PBEsol on HSE06 geometries predicts that B on C's site next to B on Si's site in 4H-SiC (P63mc) (4H polytype, charge -1, spin 1/2, on the hexagonal site of Si and the quasi-cubic site of C, about Cs symmetry, nucleus: Si with 3 C at 1.89 to 1.91 Å and 1 B at 1.94 Å, 1.94 Å from the atom with the most spin) has a net spin on the atom (in its Voronoi cell) of 0.011 electrons. HSE06 gives Al in an interstitial position (Al_i) in diamond cubic silicon (Fd-3m) (charge +2, spin 1/2, about Td symmetry, nucleus: Si with 4 Si at 2.35 to 2.36 Å, 8.18 Å from the atom with the most spin, mean of 12 alike) a net spin on the atom (in its Voronoi cell) of 0.003 electrons. r²SCAN on HSE06 geometries gives Mo on Hf's site in monoclinic HfO2 (P21/c) (charge -1, spin 3/2, about C1 symmetry, nucleus: Mo with 6 O at 2.02 to 2.24 Å, part of the defect and with the most spin) a net spin on the atom (in its Voronoi cell) of 2.398 electrons. HSE06 gives Ti substituting for Si (Ti_Si) in sinoite (disilicon dinitride oxide) (charge -2, spin 1, about C1 symmetry, nucleus: Si with 1 O at 1.64 Å and 3 N at 1.64 to 1.75 Å, 3.31 Å from the atom with the most spin) (remark: this charge is never the stable one; the ground state is unsure) a net spin on the atom (in its Voronoi cell) of 0.014 electrons, a net s spin on the atom (in its PAW sphere) of 0.005 electrons, a net p spin on the atom (in its PAW sphere) of 0.006 electrons and a net d spin on the atom (in its PAW sphere) of 0.002 electrons. r²SCAN on HSE06 geometries predicts that the B–C complex (B_Si–C_Si) in β-silicon nitride (charge +1, spin 1, about Cs symmetry, nucleus: Si with 4 N at 1.73 to 1.75 Å, 3.15 Å from the atom with the most spin, mean of 2 alike) has a net spin on the atom (in its Voronoi cell) of 0.001 electrons. HSE06 predicts that the C–Mg complex (C_Si–Mg_Si) in α-quartz silica (P3_221) (charge -1, spin 1/2, about C1 symmetry, nucleus: Si with 4 O at 1.56 to 1.65 Å, 4.66 Å from the atom with the most spin) has a net spin on the atom (in its Voronoi cell) of 0.001 electrons. PBEsol on HSE06 geometries gives B on Si's site in HfSiO4 (I41/amd) (charge 0, spin 1/2, about Cs symmetry, nucleus: Hf with 8 O at 2.08 to 2.37 Å, 2.37 Å from the atom with the most spin) a net spin on the atom (in its Voronoi cell) of -0.009 electrons. PBEsol on HSE06 geometries predicts that O on P's site in zinc-blende InP (F-43m) (charge 0, spin 1/2, about Td symmetry, nucleus: P with 4 In at 2.56 Å, 7.23 Å from the atom with the most spin, mean of 12 alike, the higher in isotropic coupling's size of 2 such) has a net spin on the atom (in its Voronoi cell) of 0.001 electrons.